| crystal | space group | method | bulk elastic modulus [GPa] | experiment |
|---|---|---|---|---|
| CsRbTeSe4 | Cm | PBEsol | 16 | - |
| Ge4TeS3 | #160 | MACE-MPA-0 (machine-learned potential) | 16 | - |
| Ga8Te2Se3S3 | #156 | PET-OMat-S+D3(BJ) (machine-learned potential) | 30 | - |
| Mg2ZnCuO4 | #6 | MACE-MPA-0 (machine-learned potential) | 105 | - |
| CoCuO4 | Cmmm | MACE-MPA-0 (machine-learned potential) | 154 | - |
| PtPdSi | #216 | PET-OMat-S (machine-learned potential) | 172 | - |
| TiMoN2 | P-6m2 | PET-OMAD-S (machine-learned potential) | 297 | - |
| rock salt aluminum arsenide | #225 | PBE | 81 | AlAs (zincblende, F-43m): bulk modulus 77 GPa |
| Ga3Al2NP4 | #160 | PET-OMat-S (machine-learned potential) | 83 | - |
| Si2SnGe | Pmm2 | PET-OMat-S (machine-learned potential) | 62 | - |
| InGaAl6B4As12 | P1 | MACE-MPA-0 (machine-learned potential) | 72 | - |
| CuInSTe | #24 | PBE | 52 | - |
| SnGeSi4 | #44 | PET-MAD-S 1.6 (machine-learned potential) | 75 | - |
| Fe2PtNi9 | #65 | MACE-MPA-0 (machine-learned potential) | 211 | - |
| Pd4Te7S | #146 | PET-OMat-S (machine-learned potential) | 67 | - |
| Fe5Ni | #65 | SevenNet-0 (machine-learned potential) | 82 | - |